When ordered W0.5Mo0.5O3 in P2_1, monoclinic is calculated with rSCAN (remark: doubtful), the hole effective mass (harmonic mean over directions) is 1.665 m_0.

When GeSi7C8 in P3m1 (+1.5% uniaxial strain along [0001]) is calculated with GLLB-SC, the hole effective mass (harmonic mean over directions) is 0.672 m_0.

We ran WC on NaAuBr2 in R-3m, rhombohedral (at p = 2 GPa) (remark: doubtful) and found that its hole effective mass (harmonic mean over directions) is 0.923 m_0.

When ordered Ge1.5Si1.5N4 in Pm, monoclinic (uniaxial strain ε = +1% along [001]) is calculated with DFT (PBEsol), the hole effective mass (harmonic mean over directions) is 1.259 m_0, the ΔE vs. the undeformed cell is 0.758 meV per atom and the uniaxial stress (tension positive) is 2.427 GPa.

When Pb2CrMoO8 in I-4m2, tetragonal is calculated with r2SCAN meta-GGA (remark: doubtful), the hole effective mass (harmonic mean over directions) is 0.598 m_0.

When an atomically thin sheet of ordered In0.5Ga0.5S0.25Se0.75 (under an in-plane biaxial strain of +1.5%) is calculated with DFT (PBEsol) (remark: doubtful), the hole effective mass (harmonic mean over directions) is 2.494 m_0.

We ran r2SCAN meta-GGA on ordered WSe1.5Te0.5 in P3m1, trigonal and found that its hole effective mass (harmonic mean over directions) is 0.988 m_0.

We ran PBE+D3(BJ) on W4Se7Te in P3m1 (+3% biaxial strain in the (0001) plane) and found that its hole effective mass (harmonic mean over directions) is 0.859 m_0, its ΔE vs. the undeformed cell is 23.72 meV per atom and its average in-plane stress (σxx + σyy)/2 (tensile > 0) is 5.986 GPa.